Compound, Space group, Method, Remark, E − E_1T [meV/atom]
tin diselenide (SnSe2), #227, HISS+SOC, doubtful: it includes the strain energy of another functional's geometry, 2.40
HfS2, Fd-3m, rVV10, -, 9.82
tin disulfide (SnS2), #227, r2SCAN+rVV10, doubtful: it includes the strain energy of another functional's geometry, 1.91